{"compound": "nitrogen substituting for oxygen near the interface of amorphous SiO2 on amorphous InGaZnO4, model 2", "system": "within non-crystalline InGaZnO4, 6.4 Å from interface no. 1", "method": "DFT-HSE06", "remark": "one site in one model; a metastable level; the glass itself may hold the carrier; a nearby site is lower; a lower state of another sort isn't counted; includes a wider rearrangement of the stack; this method missed its lab check", "+2/+1 CTL referenced to the VBM of amorphous InGaZnO4 [eV]": 1.64}
{"compound": "oxygen vacancy (V_O) close to the interface between amorphous Al2O3 and amorphous InGaZnO4", "system": "within non-crystalline InGaZnO4, 2.5 Å from interface no. 2", "method": "HISS", "remark": "one site in one model; the glass itself may hold the carrier; a nearby site is lower; a lower state of another sort isn't counted; a lower structure may be missing; the same calculation in HSE06 missed its lab check", "+2/0 CTL referenced to the VBM of amorphous InGaZnO4 [eV]": 2.80}